* cubic TiN [Fm-3m], cleavage along a (100) plane decorated with C interstitials, C sheet, 2.79 per nm² or 1 per 4 primitive cells of the plane, charge-balanced cell, separation between atomic planes 2.12 Å apart, outermost atoms Ti and N on either side: r²SCAN (remark: not checked against measurements) change in the rigid work of separation per C atom (from the pure crystal's) -1.85 eV, peak traction (in rigid separation) 25.0 GPa, relative change in the peak traction (from the pure crystal's) -22.1 %